formula & case & theory & Hirshfeld charge on the Cu in the first reactant [e] & Si-Cl distance (reacting bond in the second reactant) [Å] & Si-Cl Mayer bond order (reacting bond in the second reactant) & Hirshfeld charge on the Si in the second reactant [e] \\
\hline
reaction Cu(acac) + SiH$_{2}$Cl$_{2}$ → Cu(SiH$_{2}$Cl)(acac)Cl in the gas phase & acac: acetylacetonate & ωB97X-D3(BJ) & 0.41 & 2.04 & 1.18 & 0.35 \\